Calculated properties

Compound	Space group	Theory	Remark	Enthalpy of mixing ΔH_mix with respect to pure Fm3̄m iridium and Fm3̄m nickel [meV atom⁻¹]
intermetallic NiIr₃	Pm3̄m	LDA	doubtful: it includes the strain energy of another functional's geometry	104.5
intermetallic NiIr	P4/mmm	r2SCAN	doubtful: it includes the strain energy of another functional's geometry	57.87